Compound & Symmetry & System & measured & Theory & Remark & Result \\
\hline
FeIr7 & Fm-3m & at 15 GPa & - & GGA-PBEsol & not the ground state & lowest optical phonon frequency at Γ (imaginary shown as negative) 97.95 cm-1 \\
MgCuAl & Imma & - & - & HISS & - & theoretical band gap 0.00 eV \\
Li2SrGeS2Se2 & No. 5 & (001) in-plane biaxial strain of +2%, no out-of-plane cell relaxation & - & HSE06 hybrid DFT & - & theoretical band gap 2.63 eV \\
Tl2Li3Br5 & No. 12 & (001) plane strained biaxially by -0.5% & - & r2SCAN meta-GGA & without LO-TO splitting & maximum zone-center phonon frequency (no LO-TO splitting) 348 cm-1 \\
zincblende InSb & No. 216 & - & thermal conductivity = 16 W/(m K) (300 K, lattice part) & PET-OMAD-S (machine-learned potential) & - & directionally averaged lattice thermal conductivity κL at 300 K 13.87 W/(m·K); lattice thermal conductivity (κxx + κyy + κzz)/3 at 300 K with one isotope per element 13.95 W/(m·K) \\
TaYO4 & No. 36 & - & - & HSE06 hybrid DFT & - & bulk modulus K 116 GPa \\
ReTi2V9 & No. 65 & - & - & PET-OMat-S (machine-learned potential) & - & formation enthalpy -0.05 eV/atom \\
Mo5W3 & No. 229 & - & - & PBEsol+DMFT & - & largest long-lived d-shell local moment in the paramagnetic state 0.077 μB; largest unscreened (instantaneous) d-shell local moment 1.748 μB; quasiparticle mass enhancement factor m*/mb 1.070 \\
ZnCdMnO3 & No. 164 & lattice fixed to that of MgCdZnO3 & - & r2SCAN meta-GGA & - & lowest optical phonon frequency at Γ (imaginary shown as negative) 58.02 cm-1 \\
Ba3CaN2O & P4/mmm & - & - & GGA-PBEsol & without LO-TO splitting & maximum zone-center phonon frequency (no LO-TO splitting) 375 cm-1 \\
CaSrNBr & No. 164 & - & - & GGA-PBEsol & - & bulk modulus K 55 GPa \\
NbSe & No. 194 & lattice fixed to that of NbS & - & PET-MAD-S 1.6 (machine-learned potential) & without LO-TO splitting & maximum zone-center phonon frequency (no LO-TO splitting) 302 cm-1 \\
chalcopyrite AgAlS2 & I-42d & -1% uniaxial strain along [001] & - & r2SCAN meta-GGA & - & static relative permittivity 7.6 \\
AlInScN3 & No. 156 & P = 4 GPa & - & PET-OMAD-S (machine-learned potential) & - & average volume per atom 10.5 Å3/atom \\
TaCo4Al5 & P4/mmm & - & - & GGA-PBEsol & - & c33 270.4 GPa; c44 146.3 GPa; Poisson's ratio νH in the Hill approximation 0.246; polycrystalline longitudinal sound velocity 6.719 km/s; transverse sound velocity vt of the polycrystalline aggregate 3.901 km/s; ΘD (elastic) 559.2 K \\
L21 Co2MnGe & - & P = 2.5 GPa & - & r2SCAN meta-GGA & without LO-TO splitting & maximum zone-center phonon frequency (no LO-TO splitting) 288 cm-1 \\
Cu2In & P4/nmm & - & - & AM05 & - & average volume per atom 15.4 Å3/atom \\
NiPrC2 & No. 38 & - & - & MS-B86bl & - & density of states within about 0.2 eV of the Fermi energy 0.614 states/eV per atom; average Fermi velocity 1.883 10⁵ m/s; spin polarisation near the Fermi level 44.95 %; maximum site-projected spin moment 2.068 μB \\
AlAg2Pd2 & No. 139 & shear strain of +4.5% between the [100] and [001] directions & - & PET-OMat-S (machine-learned potential) & without LO-TO splitting & maximum zone-center phonon frequency (no LO-TO splitting) 313 cm-1 \\
TaLi3Se4 & No. 215 & - & - & PBEsol+SOC & doubtful & harmonic average of the effective mass of holes over crystal directions 1.694 m_0 \\
In4GaAlP6 & P3m1 & - & - & MN15 & - & theoretical band gap 2.95 eV \\
Ru5TaSi4 & No. 123 & P = 4 GPa & - & GGA-PBEsol & - & density of states within about 0.2 eV of the Fermi energy 0.356 states/eV per atom \\
AgNa5Au2 & No. 115 & - & - & r2SCAN meta-GGA & - & transverse sound velocity vt of the polycrystalline aggregate 1.233 km/s; ΘD (elastic) 147.9 K \\
CoO & No. 131 & - & - & OFR2 & - & net magnetic moment μ 0.19 Bohr magnetons per atom \\